When a nanosheet of Sn<sub>4</sub>PtS<sub>3</sub>Se<sub>7</sub> (Cm) (1 layer) is calculated with rev-vdW-DF2, the directionally averaged hole effective mass (harmonic mean) is 0.514 m₀. We ran DFT-PBEsol on Li3PSSe3 (Cm) and found that its directionally averaged hole effective mass (harmonic mean) is 0.967 m₀. We ran optB88-vdW on a sheet of aluminium trichloride (R-3) (3 layers) (remark: doubtful) and found that its directionally averaged hole effective mass (harmonic mean) is 1.946 m₀. We ran r2SCAN+rVV10 on a nanosheet of ZrSSe (P2/m) (1 layer) and found that its directionally averaged hole effective mass (harmonic mean) is 0.213 m₀. When SnCd<sub>3</sub>Se<sub>4</sub> (I-42m) is calculated with DFT-PBEsol, the directionally averaged hole effective mass (harmonic mean) is 0.709 m₀. When CdZn<sub>3</sub>S<sub>3</sub>Te (Cm) is calculated with DFT-r2SCAN (remark: doubtful), the directionally averaged hole effective mass (harmonic mean) is 0.465 m₀. When a nanosheet of SbSe<sub>2</sub> (C2/m) (1 layer) is calculated with DFT (LDA), the directionally averaged hole effective mass (harmonic mean) is 0.282 m₀. When KTlInF<sub>7</sub> (Amm2) is calculated with DFT-r2SCAN (remark: doubtful), the directionally averaged hole effective mass (harmonic mean) is 4.123 m₀. We ran r2SCAN+D3(BJ) on a sheet of ScSeCl (Pmmn) (2 layers) and found that its directionally averaged hole effective mass (harmonic mean) is 0.367 m₀. We ran DFT-r2SCAN on Ga4AlAs5 (Cm) and found that its directionally averaged hole effective mass (harmonic mean) is 0.150 m₀. When Al6P5As (C2) is calculated with r2SCAN+D3(BJ)-ATM, the directionally averaged hole effective mass (harmonic mean) is 0.349 m₀. We ran TASK on Ba<sub>2</sub>CaS<sub>3</sub> (Immm) and found that its directionally averaged hole effective mass (harmonic mean) is 0.715 m₀.